ωB97X-D3(BJ) predicts that gaseous TiClBr⁺ (doublet, cation of: bromochlorotitanium) has a R_Ti–Cl of 2.122 angstrom, a R_Ti–Br of 2.265 angstrom and a Br–Ti–Cl interatomic angle of 124 °.